- gas-phase silylation Pt(MeCp)(CH3)3 + SiH4 → Pt(MeCp)(SiH3)(CH3)2 + CH4: ωB97X-D3(BJ) newly formed Pt–Si bond distance in product 1 2.28 angstrom, MBO(Pt–Si) for the new bond in the first product 0.97, partial atomic charge (Hirshfeld) on Pt in product 1 0.40 e, new H–C bond length in the second product 1.10 angstrom, Mayer's bond order for the new hydrogen-carbon bond in the second-listed product 1.00
- the gas-phase silylation Pt(CH2CHCH2)2 + SiH4 → Pt(CH2CHCH2)(SiH3) + CH3CHCH2: ωB97X-D3(BJ) newly formed Pt–Si bond distance in product 1 2.33 angstrom, MBO(Pt–Si) for the new bond in the first product 1.01, partial atomic charge (Hirshfeld) on Pt in product 1 0.17 e, new H–C bond length in the second product 1.10 angstrom, Mayer's bond order for the new hydrogen-carbon bond in the second-listed product 0.96